We ran one-shot HSE06 on r2SCAN+rVV10 orbitals and geometries on a free-standing (111) film of 5 cation layers cut from polar orthorhombic (Pca21) HfO2 (polar axis c, with 2 × (F⁻ added on the positive face and O replaced by F on the negative face) per 45 Å² cell) (remark: this method missed its lab check; the k-mesh can miss a band edge) and found that its ionisation potential from the bulk valence band maximum at the positively polarised face is 7.28 eV and its ionization energy from the bulk VBM at the negative polar surface is 7.23 eV.
We ran one-shot HSE06 on r2SCAN+rVV10 orbitals and geometries on an unsupported (011) nanosheet comprising 8 cationic layers of orthorhombic Pca21-ZrO2 (polar c axis, 38 Å² surface cell with 4 H2O adsorbed per face and 1 H⁺ moved from the P+ face to the P− face) (remark: not checked against measurements; some molecules are loosely bound and turn easily; sensitive to the arrangement of H; the k-mesh can miss a band edge) and found that its ionization energy (IE) of the surface toward which the polarization points is 7.79 eV, its VBM depth below the vacuum level of the negative polar face is 6.86 eV, its electron affinity (EA) on the face with positive polarisation charge is 2.14 eV, its electron affinity of the negative polar surface is 1.20 eV and its calculated electronic band gap (counting any surface states) is 5.66 eV.
We ran HSE06 on r2SCAN+rVV10 geometries on an unsupported (101) nanosheet comprising 5 cationic layers of orthorhombic Pca21-Hf0.5Zr0.5O2 (polar axis along c, alternating Hf and Zr planes, clean surfaces) (remark: not checked against measurements; it may have no barrier to the lower form; only metastable; the k-mesh can miss a band edge) and found that its ionization energy (IE) of the surface toward which the polarization points is 6.26 eV, its VBM depth below the vacuum level of the negative polar face is 7.35 eV, its electron affinity (EA) on the face with positive polarisation charge is 1.53 eV, its electron affinity of the negative polar surface is 2.62 eV and its calculated electronic band gap (counting any surface states) is 4.73 eV.